crystal & symmetry & functional & modulus of elasticity in shear [GPa] & tensile modulus [GPa] \\
\hline
Mo2O9Zn3 & No. 11 & r2SCAN+U & 28 & 71 \\
Bi4CaO8 & No. 2 & r2SCAN & 28 & 72 \\
As3SbSi2Zn2 & No. 5 & r2SCAN+rVV10 & 44 & 111 \\
AlC3Zr4 & No. 194 & PBEsol & 122 & 294 \\
Ba2P2Zn & No. 72 & r2SCAN & 23 & 58 \\
Al2BeN4Si & No. 7 & r2SCAN+rVV10 & 151 & 370 \\
LuRh3B & Pm-3m & r2SCAN & 100 & 259 \\
HgMgSe4Zn2 & No. 121 & r2SCAN+rVV10 & 21 & 55 \\